DFT results

At the rVV10 level, CaPS3 in R-3 shows an electron effective mass of 0.92 electron masses.

According to rVV10, Hf4ZrS5Se5 in No. 8 (remark: doubtful) has an electron effective mass of 0.60 electron masses.

According to r2SCAN, ordered Zn0.25Hg0.75S in No. 186 has an electron effective mass of 0.05 electron masses.

At the HSE06 level, CuInTe2 in Pmn21 shows an electron effective mass of 0.06 electron masses. Experiment gives CuInTe2 (I-42d) an electron mass of 0.16 m_e (single crystal, density-of-states, from transport analysis, carrier concentration and mobility).

At the rev-vdW-DF2 level, a two-dimensional (2D) nanosheet of ordered In0.5Ga0.5S in No. 186 (3-layer slab) shows an electron effective mass of 0.21 electron masses.

According to LDA, a two-dimensional (2D) nanosheet of NbTeI3 in No. 13 (2-layer slab) has an electron effective mass of 0.73 electron masses.

At the PBEsol level, Ba2Sr2P2O in No. 139 shows an electron effective mass of 0.19 electron masses.

According to rSCAN, NaSnF2Br in No. 11 (remark: doubtful) has an electron effective mass of 0.68 electron masses.

At the PBEsol level, MgZnPb4Sn2Se4S4 in No. 6 (remark: doubtful: the gap is so narrow that the bands may be inverted) shows an electron effective mass of 0.24 electron masses.

According to r2SCAN, BaInAlTe4 in No. 125 has an electron effective mass of 0.26 electron masses.

According to PBEsol, RbScTe2 in No. 166 has an electron effective mass of 0.58 electron masses.

According to PBEsol, Cu4SiGeS6 in No. 1 has an electron effective mass of 0.15 electron masses.

At the PBEsol level, Sc2In2Al2GaN7 in No. 8 shows an electron effective mass of 1.01 electron masses.

At the PBEsol level, Ba2Sr3CaO6 in No. 5 (remark: doubtful) shows an electron effective mass of 0.51 electron masses.

At the r2SCAN+D3(BJ)-ATM level, NaBi2NbO6 in No. 14 shows an electron effective mass of 0.96 electron masses.

At the PBEsol level, AgZnPS2O2 in No. 5 shows an electron effective mass of 0.31 electron masses.